compound & symmetry & functional & energy separation between the two highest valence bands [eV] \\
\hline
CdCs$_4$F$_{12}$Mg$_3$ & R$\bar{3}$m, No. 166 & r2SCAN & 0.00 \\
HHoO$_5$S & P2$_1$/c, No. 14 & r2SCAN & 0.00 \\